Simulation summary

ωB97M-V//ωB97X-D3(BJ) run on gaseous TaFCl2⁻, doublet, anion of: dichlorofluorotantalum finished: electronic spin-state splitting E_quartet − E_doublet = 0.25 eV
r2SCAN-D4//ωB97X-D3(BJ) run on gaseous OsI4⁺, doublet, cation of: osmium tetraiodide (remark: the ion may have a lower form) finished: electronic spin-state splitting E_quartet − E_doublet = 0.20 eV
PBE0-D3(BJ)//ωB97X-D3(BJ) run on gaseous Ni(NMe2)2⁺, doublet, cation of: bis(dimethylamido)nickel (remark: a ground state's spin is unsure) finished: electronic spin-state splitting E_quartet − E_doublet = 0.08 eV
B2GP-PLYP-D3(BJ)//ωB97X-D3(BJ) run on gaseous Ni(O2CH)2⁺, doublet, cation of: bis(formato)nickel (remark: spin-contaminated) finished: electronic spin-state splitting E_quartet − E_doublet = 0.68 eV